Calculated properties

HSE gives monoclinic Mo$_{2}$SbS$_{2}$ (P2$_{1}$/m, no. 11) (DFT-r2SCAN optimised structure, b$_{0}$ < a$_{0}$ < c$_{0}$) a mean Fermi velocity v$_{F}$ of 4.89 ×10⁵ m/s.
HSE gives SrSn (Cmcm) (r2SCAN structure, axes c < a < b) a mean Fermi velocity v$_{F}$ of 5.91 ×10⁵ m/s.
LAK predicts that hexagonal Ni$_{2}$SrGe (P6$_{3}$/mmc, no. 194) (r²SCAN geometry) has a mean Fermi velocity v$_{F}$ of 6.21 ×10⁵ m/s.
HSE predicts that LiPt (P-6m2) (r2SCAN structure) has a mean Fermi velocity v$_{F}$ of 11.4 ×10⁵ m/s.
LAK predicts that orthorhombic CaLiSi$_{2}$ (Pnma, no. 62) (DFT-r2SCAN optimised structure, b$_{0}$ < a$_{0}$ < c$_{0}$) has a mean Fermi velocity v$_{F}$ of 4.60 ×10⁵ m/s.
r²SCAN gives hexagonal In$_{3}$Sr (P6$_{3}$/mmc, no. 194) (r²SCAN geometry) a mean Fermi velocity v$_{F}$ of 7.48 ×10⁵ m/s.
HSE predicts that monoclinic Al$_{4}$Mo (Cm, no. 8) (after r2SCAN structural relaxation, unit cell with c < a < b) has a mean Fermi velocity v$_{F}$ of 3.58 ×10⁵ m/s.
LAK predicts that Cu3Au-type Cu$_{3}$Pt (r²SCAN geometry) has a mean Fermi velocity v$_{F}$ of 8.54 ×10⁵ m/s.
HSE predicts that MoSi2-type Ti2Pd (I4/mmm) (r2SCAN structure) has a mean Fermi velocity v$_{F}$ of 5.96 ×10⁵ m/s.
r2SCAN + SOC predicts that TaMoN (P4/nmm) (r2SCAN structure) (remark: the lattice has imaginary phonons at 295 K in one or more functionals) has a mean Fermi velocity v$_{F}$ of 8.11 ×10⁵ m/s.
GGA-PBEsol gives YOsB2 (Pnma) (r2SCAN structure, axes b < a < c) a mean Fermi velocity v$_{F}$ of 2.24 ×10⁵ m/s.
LAK gives orthorhombic Ir$_{3}$Y$_{2}$Ge$_{5}$ (Ibam, no. 72) (after r2SCAN structural relaxation, unit cell with c < a < b) a mean Fermi velocity v$_{F}$ of 4.09 ×10⁵ m/s.
GGA-PBEsol gives rhombohedral Pb$_{3}$Ba (R$\bar{3}$m, no. 166) (r²SCAN geometry) a mean Fermi velocity v$_{F}$ of 6.73 ×10⁵ m/s.
GGA-PBEsol predicts that hexagonal InNiLa (P$\bar{6}$2m, no. 189) (r²SCAN geometry) has a mean Fermi velocity v$_{F}$ of 3.19 ×10⁵ m/s.
GGA-PBEsol predicts that tetragonal CuZrSiAs (P4/nmm, no. 129) (r²SCAN geometry) has a mean Fermi velocity v$_{F}$ of 6.48 ×10⁵ m/s.
r2SCAN + SOC gives hexagonal Ni$_{4}$YB (P6/mmm, no. 191) (r²SCAN geometry) a mean Fermi velocity v$_{F}$ of 4.25 ×10⁵ m/s.
r2SCAN + SOC gives tetragonal MoB (r²SCAN geometry) a mean Fermi velocity v$_{F}$ of 6.51 ×10⁵ m/s.
r2SCAN + SOC gives antiperovskite PbSc$_{3}$B (r²SCAN geometry) a mean Fermi velocity v$_{F}$ of 2.55 ×10⁵ m/s.
HSE predicts that antiperovskite AlSc$_{3}$C (r²SCAN geometry) (remark: its Fermi surface is small, so slight doping could change this greatly) has a mean Fermi velocity v$_{F}$ of 3.40 ×10⁵ m/s.
HSE gives LaIrP (I41md) (r2SCAN structure) a mean Fermi velocity v$_{F}$ of 5.11 ×10⁵ m/s.
r²SCAN gives L12 Pt3Sn (Pm-3m) (r2SCAN structure) (remark: the lattice has imaginary phonons at 295 K in one or more functionals) a mean Fermi velocity v$_{F}$ of 3.61 ×10⁵ m/s.
GGA-PBEsol predicts that LaOsGe3 (I4mm) (r2SCAN structure) has a mean Fermi velocity v$_{F}$ of 5.35 ×10⁵ m/s.
GGA-PBEsol predicts that orthorhombic Cu$_{5}$Cs$_{2}$Se$_{4}$ (Cmcm, no. 63) (after r2SCAN structural relaxation, unit cell with a < c < b) has a mean Fermi velocity v$_{F}$ of 2.77 ×10⁵ m/s.
HSE gives alpha-Zr (r²SCAN geometry) a mean Fermi velocity v$_{F}$ of 5.81 ×10⁵ m/s.
r²SCAN predicts that tetragonal Ga$_{3}$Ta$_{5}$ (I4/mcm, no. 140) (r²SCAN geometry) has a mean Fermi velocity v$_{F}$ of 3.29 ×10⁵ m/s.
r2SCAN + SOC gives monoclinic Ga$_{2}$Ni$_{4}$La$_{3}$ (C2/m, no. 12) (r²SCAN geometry, b < c < a setting) a mean Fermi velocity v$_{F}$ of 2.98 ×10⁵ m/s.
LAK gives LaPd3S4 (Pm-3n) (r2SCAN structure) a mean Fermi velocity v$_{F}$ of 3.47 ×10⁵ m/s.
r²SCAN gives tetragonal Sn$_{2}$Ni$_{2}$La (I4/mmm, no. 139) (r²SCAN geometry) a mean Fermi velocity v$_{F}$ of 5.31 ×10⁵ m/s.
r²SCAN gives AlB2-type BaGa2 (P6/mmm) (r2SCAN structure) a mean Fermi velocity v$_{F}$ of 4.59 ×10⁵ m/s.
HSE gives hexagonal SnZnBa (P6$_{3}$/mmc, no. 194) (r²SCAN geometry) a mean Fermi velocity v$_{F}$ of 4.82 ×10⁵ m/s.
r²SCAN predicts that cubic Al$_{4}$Pt$_{13}$Y$_{6}$ (Im$\bar{3}$m, no. 229) (r²SCAN geometry) has a mean Fermi velocity v$_{F}$ of 4.84 ×10⁵ m/s.
r2SCAN + SOC gives tetragonal Cu$_{2}$YGe$_{2}$ (I4/mmm, no. 139) (r²SCAN geometry) a mean Fermi velocity v$_{F}$ of 8.36 ×10⁵ m/s.